First-principles data

Q: What does ωB97M-V//ωB97X-D3(BJ) give for the gas-phase dissociative ionization e⁻ + Pt(CO)3(NMe3) → Pt(CO)2(NMe3) + CO⁺ + 2 e⁻ (remark: not checked against measurements)?
A: The thermochemical threshold energy at 0 K is 14.90 eV.

Q: What does r2SCAN meta-GGA give for one impact of a neutral 15 eV Ar atom on reorganized amorphous Si₃N₄ network with fluorine and NH present (incident along the normal, aimed at a point 0.1 Å from the middle of the widest gap between the top atoms, on a line that passes 0.24 Å from H 1.7 Å below the top and 0.37 Å from N 2.5 Å below the top, slab at 0 K, at the moment of the greatest force on the projectile) (remark: not checked against measurements; one trajectory, not a mean; a learned potential made the glass)?
A: The potential energy (relative to the slab at rest and the projectile far away) is 5.32 eV.

Q: What does r2SCAN meta-GGA give for an O vacancy near the interface of Al-doped HfO2/SiO2 on Si(001) (0.5 Å into the amorphous SiO2 from interface 2, the first interface of SiO2 with HfO2) (remark: one site in one model; shallow levels aren't counted)?
A: The stable charge across the gap of Si is 0.00 e.

Task: estimate the HSE06 hybrid DFT result for the C–vacancy complex (C_O–V_O) in o-hafnium oxide (#29) (charge +1, spin 1/2, on the O site with 4 Hf at a mean 2.18 Å and the O site with 4 Hf at a mean 2.18 Å, about C1 symmetry, nucleus: O with 3 Hf at 2.02 to 2.21 Å, 2.51 Å from the atom with the most spin) (remark: this charge is never the stable one; the electron may be partly the host's own).
Answer: principal ¹⁷O hyperfine value (smallest in size) -29.1 MHz, principal ¹⁷O hyperfine value (middle in size) -29.4 MHz, principal ¹⁷O hyperfine value (largest in size) -65.5 MHz and core-polarization part of the isotropic ¹⁷O hyperfine coupling 9.64 MHz

Q: What does RPBE give for a single hafnium atom on the (100) face of nickel?
A: The distance to the nearest Ni atom (at its lowest site) is 2.43 Å, the height above the clean surface's outermost atom (at its lowest site) is 1.66 Å, the Bader charge (at its lowest site) is 1.10 e and the magnitude of its Hirshfeld spin moment (at its lowest site) is 0.23 μB.

Task: estimate the TASK result for V_O near the a-Al₂O₃/1L-MoS₂ interface (1.5 Å into the amorphous Al2O3 from interface 1, at a site bonded to 3 Al) (remark: one site in one model; one charge is only metastable; a charge may be bound only by the small cell; the same calculation in HSE06 missed its lab check).
Answer: transition level above valence band of monolayer MoS2 (+1/0) 2.06 eV

Q: What does r2SCAN+rVV10 give for an O atom (bonded to C and Al; accepting an H bond from N) of intact adsorbed AlMe2(OiPr) on NH₂/H-terminated Si(100)-(2×1) (one of each per dimer, all NH₂ on the same side of the dimer row) (coverage 0.85 per nm²)?
A: The bond length O-C is 1.42 Å, the bond length O-Al is 1.76 Å, the hydrogen-bond length from H to its acceptor (accepted from N) is 1.96 Å and the height above the adsorbate-free surface's top heavy atom is 1.2 Å.

Q: What does B2GP-PLYP-D3(BJ)//ωB97X-D3(BJ) give for gaseous V(NtBu)Br3 (name: tribromo(tert-butylimido)vanadium) (remark: not checked against measurements; the double hybrid and the other functionals disagree)?
A: The vertical electron affinity is 1.38 eV.

Task: estimate the RPBE result for a single indium atom on the (100) face of platinum (remark: the same calculation in r2SCAN+rVV10 missed its lab check on barriers).
Answer: hopping diffusion barrier in the easiest direction 0.484 eV and barrier for exchange with a surface atom 0.553 eV

Task: estimate the rev-vdW-DF2 result for the reaction Ir(MeCp)(cod)* + O* → Ir(cod)* + cyclo[C(CH3)CH(O)CHCHCH]* on Ir(100) (cod: 1,5-cyclooctadiene) (remark: this method missed its lab check; the path may rise further; only an estimate, as no saddle converged; the top lies below the separated reactants or products).
Answer: activation barrier from the separately adsorbed reactants -0.10 eV

Q: What does optB86b-vdW give for 5L MoS₂ (AbA BcB AbA BaB AcA) (sites lettered from the bottom, anions in capitals) (remark: not checked against measurements; this method probably binds layers somewhat too strongly)?
A: The interlayer binding energy (per interface) is 25.25 meV/Å².

Task: estimate the PBEsol ΔSCF on r2SCAN+rVV10 geometries result for a surface Ta atom (bonded to H and 10 Ta, and to B of the adsorbate; level with the adsorbate-free surface's top heavy atom; one of 2 alike) beside reacted B2H6 (split into 2 × BH2 (on Ta) and 2 × H (on Ta)) on adsorbate-free Ta(110) (coverage 0.81 per nm²) (remark: its lab check passed, but had no case like this; other products may be lower).
Answer: core-level Ta 4f7/2 binding energy (from the Fermi level, calibrated to one measured line) 21.87 eV and core-level Ta 4f7/2 binding-energy shift (relative to the substrate's own line) 0.30 eV